1. rhombohedral K₂TeCl₃Br₃ (space group R3m, No. 160): r²SCAN+rVV10 (remark: doubtful: it includes the strain energy of another functional's geometry) enthalpy of formation -1.41 eV per atom
2. hexagonal SnY₂CaS₆ (space group P-6m2, No. 187): PET-OMat-S (machine-learned potential) enthalpy of formation -1.37 eV per atom
3. monoclinic ordered MoSe₁.₂₅S₀.₇₅ (space group Cm, No. 8): PET-OMat-S (machine-learned potential) (remark: doubtful: it includes the strain energy of another functional's geometry) enthalpy of formation -0.75 eV per atom
4. monoclinic V₃ZrSi₂Ge₂ (space group Pm, No. 6): PBEsol enthalpy of formation -0.39 eV per atom
5. tetragonal Al₃Ni₉C (space group P4/mmm, No. 123): vdW-DF-cx (remark: doubtful: it includes the strain energy of another functional's geometry) enthalpy of formation -0.37 eV per atom
6. hexagonal InCdNH₂ (space group P-6m2, No. 187): TPSS (remark: doubtful: it includes the strain energy of another functional's geometry) enthalpy of formation 0.80 eV per atom
7. trigonal AlTi₂In₃O₉ (space group P-3m1, No. 164): PBE enthalpy of formation -2.01 eV per atom
8. Sn4SSe7 (space group P3m1): rev-vdW-DF2 enthalpy of formation -0.36 eV per atom
9. ZrTaSiGe (space group Pmm2): LAK (remark: doubtful: it includes the strain energy of another functional's geometry) enthalpy of formation -0.23 eV per atom
10. As4S3Te3 (space group C2/m): PBE+D3(BJ) enthalpy of formation -0.07 eV per atom
11. monoclinic ZrTa₂CN₂ (space group Pm, No. 6): MACE-MPA-0 (machine-learned potential) enthalpy of formation -0.86 eV per atom
12. Ag3Co3Sn2 (space group P4mm): SevenNet-0 (machine-learned potential) enthalpy of formation 0.09 eV per atom
13. orthorhombic B₂NAs (space group Amm2, No. 38): r²SCAN+D3(BJ) (remark: doubtful: it includes the strain energy of another functional's geometry) enthalpy of formation -0.01 eV per atom
14. tetragonal ordered NaTa₀.₅Nb₀.₅O₃ (space group P4/mmm, No. 123): PBEsol enthalpy of formation -2.62 eV per atom
15. Cu3Au-type Pt₃Ti: MACE-MPA-0 (machine-learned potential) enthalpy of formation -0.86 eV per atom
16. BiSbCl3I3 (space group P3): r²SCAN+D3(BJ) (remark: doubtful: it includes the strain energy of another functional's geometry) enthalpy of formation -0.89 eV per atom